Ag2CdSiSe4 (I-42m, tetragonal), Cd-site Cu, substituted fraction x = 1/4 / GGA-PBEsol (remark: doubtful) / net spin moment of the cell: 0.001 μB / largest spin moment on one atom: 0.000 μB
ScZr3Cu4 (110) surface (P4/mmm, tetragonal), 11.3 Å thick / r2SCAN+SOC (remark: doubtful: it includes the strain energy of another functional's geometry) / surface energy: 1.61 J/m²
CuBSe2 (C2/m), P substituting for Se (3-fold site), 1 in 16 / MS-PBEl (remark: doubtful: it includes the strain energy of another functional's geometry) / substitution energy: 0.87 eV
Co5Pt3Pd2 (P4/mmm, tetragonal) / PET-OMat-S (machine-learned potential) / bulk modulus: 152 GPa
Li2Ta5NbO16 (Pc) / GGA-PBEsol (remark: doubtful) / hole mass (harmonic mean over directions): 2.224 m_e
AlB2N2P (P3m1, trigonal), P-site C (3-fold site), x_C = 25% / r2SCAN+rVV10 / density of states within about 0.4 eV of the Fermi level: 0.073 states/eV per atom
HfZrMn2Rh2Ge2 (P-4m2, tetragonal) / HSE / energy of mixing from ZrMnRhGe and HfMnRhGe in the F-43m structure: -0.406 meV/atom
ZrTi3V8 (P3m1, trigonal), Ti-site Mg (next to 1 Ti, 12 V and 3 Zr), substituted fraction x = 1/9 / PET-OMat-S (machine-learned potential) / substitution energy: 0.83 eV
SrRuAgP (100) surface (P4/nmm, tetragonal), 4.0 Å thick / mBEEF / computed band gap: 0.00 eV
Nb5In (110) surface (P4/mmm, tetragonal), 4.8 Å thick / GGA-PBEsol / computed band gap: 0.00 eV
Mg2CoCu3O6 (Pm) / r²SCAN / magnetic moment: 0.46 μB per atom
GaBAsSb (Pmm2), neutral As vacancy, 32-atom cell, from the pure elements / r²SCAN (remark: doubtful: a label or description may not fit the structure that was computed) / formation energy: 0.87 eV
MgYPt2 (P4/mmm, tetragonal) / HSE / computed band gap: 0.00 eV
Ge2SnF8, neutral F vacancy (site 1 of 3) in a sheet, 33-atom cell, from the pure elements / LDA (remark: doubtful: it includes the strain energy of another functional's geometry) / formation energy: 4.23 eV
SnGeSeTe (010) surface (R3m, rhombohedral), 4.2 Å thick / HISS / ionization energy: 5.18 eV
Hf2B3 (100) surface (Cmcm, orthorhombic), 3.4 Å thick / HSE / density of states within about 0.2 eV of the Fermi level: 0.309 states/eV per atom
CsPbBiCl6 (11-20) surface (P312, trigonal), 14.6 Å thick / HSE / mean distance to the nearest neighbour: 2.743 Å / distance between the film's outermost nuclei: 13.59 Å / shortest distance between two atoms: 2.444 Å
3R-Lu2CCl2 / PBEsol+D3(BJ) / computed smallest direct gap: 0.969 eV
V7Co (I4/mmm) / MACE-MPA-0 (machine-learned potential) / bulk modulus: 205 GPa
shcherbinaite (vanadia), vanadium-site As, x_As = 25% / HSE (remark: doubtful: it relaxed to a cell whose proportions differ from the given one's by over 8%) / computed widest gap near the Fermi level: 2.569 eV / computed gap between filled and empty levels: 2.569 eV; vs measured: V2O5 (Pmmn): band gap 2.17 eV (n-type, bulk oxide)
Ba2Pt3PdGe4 (P-4m2) / GGA-PBEsol / density of states within about 0.4 eV of the Fermi level: 0.539 states/eV per atom
W2TiMoTe8 (P1, triclinic), neutral Te-site vacancy (site 3 of 4), supercell of 24 atoms / r2SCAN+rVV10 / mean outward shift of the defect site's first shell of neighbours: -0.323 Å / largest shift of a host atom: 0.400 Å
SrScSn (100) surface (P4/nmm, tetragonal), 9.5 Å thick / MS1 / ionization energy: 2.92 eV
AuIn4Sb (11-20) surface (R-3m, rhombohedral), 6.9 Å thick / r²SCAN / surface energy: 0.46 J/m²